{"compound": "elementary step Ru(PF3)5* → Ru(PF3)4* + PF3* on Ru(0001) in the presence of 1.9 preadsorbed PF3 per nm²", "system": "1.59 nm² cell", "method": "rev-vdW-DF2", "remark": "this method missed its lab check on clean surfaces' barriers; any barrier to entering the layer is left out; the saddle is mainly another motion than the bond's breaking; further bonds break past the saddle", "energy of the transition state relative to the gas-phase reactant [eV]": -0.27}